compound, symmetry, theory, remark, result
PmRhBi, Pnma, DFT-r2SCAN, 4f moments left out, magnetic moment per atom 0.0 μ_B/atom
CsAg3Se2, C2/m, DFT-PBE, -, calculated band gap Eg 0.2 eV